First-principles data

Crystal  Space group  Case  Functional  Result
Sb4O2S2TeSe  P-1  P-1 order with 100% unlike pairs  MACE-MPA-0+D3(BJ) (machine-learned potential)  Hill shear modulus 14.44 GPa; Hill-averaged Young's modulus 37.42 GPa; Γ-point frequency of the computational cell's topmost phonon branch 542.9 cm^-1; E − E(Cm ordering) 0.285 meV/atom; isotropic Poisson ratio (VRH) 0.296
MnPt3  P4/mmm  (001) plane strained biaxially by +2.4%  PBEsol+DMFT  maximum long-time d-shell magnetic moment in the paramagnetic phase 3.643 Bohr magnetons; largest unscreened (instantaneous) d-shell local moment 3.792 Bohr magnetons